When the aqueous conversion of [VO2(C2O4)(H2O)]⁻ (distorted trigonal bipyramidal, singlet, ligand bound by 2 carboxyl O) to [VO2(C2O4)(H2O)2]⁻ (octahedral, singlet, ligand bound by 2 carboxyl O) (balanced by liquid water; ligand, in any protonation state: oxalate) is calculated with r2SCAN-D4/SMD//B3LYP-D4 with no outer waters (remark: not checked against measurements), the standard Gibbs energy change at 25 °C is 17.8 kJ/mol.
When a Zn atom (bonded to 4 O; 2.94 Å from the defect) at an O vacancy holding two H (charge +2; as one H on metal and a hydroxyl; the missing O was bonded to 1 In, 1 Ga and 2 Zn; nearest metals Ga at 1.7 Å, Zn at 2.1 Å, Zn at 2.3 Å, In at 2.8 Å and Ga at 3.5 Å) in amorphous In-Ga-Zn oxide (In:Ga:Zn = 1:3:2) is calculated with HSE06 on r2SCAN geometries (remark: such values missed their lab check; a learned potential made the glass), the quadrupole coupling C_Q of ⁶⁷Zn is 18.7 MHz.
When an O atom (bonded to 1 In and 3 Zn; 3.43 Å from the defect) at an O vacancy (charge +2; the missing O was bonded to 2 In and 1 Ga; nearest metals In at 2.2 Å, Ga at 2.5 Å, In at 2.5 Å, Zn at 3.4 Å and In at 3.9 Å) in amorphous In-Ga-Zn-O (In:Ga:Zn = 1:1:2) is calculated with LAK on r2SCAN geometries (remark: such values missed their lab check; a learned potential made the glass; includes a lasting rearrangement of the glass), the quadrupole coupling C_Q of ¹⁷O is -2.72 MHz.
When the aqueous cleavage of the Si-N bond of Si(OSi(OH)3)(OH)2-NHSiH3 (a cluster model of nitride with silica on it) by water (helped by H3PO4) (3 additional explicit water molecules, 1 M etchant, associative mechanism) is calculated with ωB97M-V/SMD//B3LYP-D4 (remark: this method missed its lab check), the electronic energy of the reactant complex relative to the separated reactants is -70.2 kJ/mol, the electronic energy of the first transition state relative to the separated reactants (Si-O forms) is -51.5 kJ/mol, the electronic energy of the intermediate relative to the separated reactants (adduct) is -68.8 kJ/mol, the electronic energy of the second transition state relative to the separated reactants (Si-N breaks and H transfer) is -46.2 kJ/mol and the electronic energy of the product complex relative to the separated reactants is -118.0 kJ/mol.